crystal & space group & case & method & result \\
\hline
Ge3Si & Cmcm & neutral silicon on the germanium site (next to 4 Ge), 32-atom supercell & r2SCAN & avg. 1NN radial relaxation around the defect (+ outward, − inward) -0.038 angstrom; largest displacement magnitude among host-lattice atoms 0.040 angstrom \\
PbSnS2 & Pmmn & (100) surface plane, 4.1-Å-thick slab & HSE06 & computed minimum direct energy gap 2.312 eV \\